crystal & space group & case & method & remark & result \\
\hline
MgLa2Ir3Ge4 & P-4m2 & cadmium dopant on a magnesium site, 1-in-4 replacement & r2SCAN & - & a 4.336 Å; c 10.37 Å; average nearest-neighbor distance at the 4-coordinate dopant site 2.653 Å; ΔV_atom/V_atom 0.207 % \\
RhTeBr & C2/m & - & r2SCAN+D3(BJ) & - & hole conductivity effective mass (directional harmonic mean) 0.985 mₑ \\
PdF5 & C2/c & neutral palladium vacancy defect, 36-atom cell, Pd-rich growth conditions & r2SCAN & doubtful: it includes the strain energy of another functional's geometry & defect formation energy 6.8 eV \\
CaNiGa6 & P4/mmm & indium dopant on a gallium site (9-fold site), 1-in-24 replacement & HISS & - & N(E) within ~0.4 eV of EF 0.217 states/eV per atom \\
Cd5Hg3O8 & P1 & - & rev-vdW-DF2 & - & formation energy per atom -0.9 eV atom⁻¹ \\
lanthanum lutetium oxide(11-20) slab & P6_3/mmc & 5.7 Å thick film & PBEsol & - & surface formation energy 1.2 J/m^2 \\
Cs3IrH6 & Fm-3m & (110) surface, 12.7 Å film & HSE06 & - & calculated direct band gap 2.663 eV \\
Au2Pd3Sn2(001) slab & C2/m & 19.6 Å thick film & HSE06 & - & calculated E_gap 0.0 eV \\
Ca6Sn2O(10-10) slab & P-3m1 & 11.9 Å thick film & HISS & - & ionization potential 3.8 eV \\
Mn2Sn3O8(100) slab & C2/m & 10.0 Å thick film & r2SCAN & - & magnetic moment per atom 0.8 μB per atom \\
MgHfPt2Sb2 & I-42d & (110) surface, 4.5 Å film & HISS & - & calculated direct band gap 0.566 eV \\
Y8C4Bi & C2/m & - & r2SCAN & - & N(E) within ~0.4 eV of EF 0.683 states/eV per atom \\
V5Mo7(100) slab & C2/m & 12.9 Å thick film & PBEsol & doubtful & N(E) within ~0.2 eV of EF 0.773 states/eV per atom \\
Ni3In2 & P63/mmc & - & PBEsol & - & elastic tensor component C33 227.3 GPa; elastic tensor component C44 46.98 GPa; polycrystalline Poisson's ratio ν (Hill average) 0.294; polycrystalline longitudinal sound velocity 4.745 km s⁻¹; S-wave velocity of the polycrystalline material 2.563 km s⁻¹; Debye temperature derived from elastic moduli 346.6 K \\
Mn3Sn & - & (10-10) film, about 9 Å thick, with Ge for the outermost Sn & PBEsol & doubtful & work function 4.6 eV \\
LaPd4In2 & I4/mmm & (101) surface, 13.1 Å film & PBEsol & - & work function 4.5 eV \\
TiSi3C4 & Amm2 & - & RS-DDH & - & calculated largest energy gap near the Fermi level 2.227 eV; calculated E_LUMO − E_HOMO 2.227 eV \\
DyNi2Ge2(100) slab & I4/mmm & 8.1 Å thick film & PBEsol & - & surface formation energy 1.6 J/m^2 \\
M'-type gadolinium tantalate & - & titanium dopant on a tantalum site, 25% Ti doping & PBEsol & - & net spin magnetic moment per cell 27 μ_B; largest atomic spin magnetic moment 6.848 μ_B \\
ScInGaN3 & C2 & neutral indium vacancy defect (site 1 of 2), 36-atom supercell, referenced to the pure elements & AM05 & doubtful: it includes the strain energy of another functional's geometry & defect formation energy 4.5 eV \\
Ta2Ru & P4/mmm & - & AM05 & doubtful: it includes the strain energy of another functional's geometry & formation energy per atom -0.3 eV atom⁻¹ \\
Ca2ZnGa7 & P-4m2 & neutral Ga-on-Ca antisite, 30-atom cell & LDA & - & N(E) within ~0.4 eV of EF 0.273 states/eV per atom \\
Mg4Pt2AgPd5 & C2/m & - & PBEsol & - & N(E) within ~0.4 eV of EF 0.443 states/eV per atom; mixing enthalpy with respect to Cmmm Mg2PtPd3 and Cmmm Mg2PtAg3 -8.334 meV/atom \\
Hf2SSe3 & P2_1/m & sheet, 1-layer & LDA & - & ionization potential 5.9 eV \\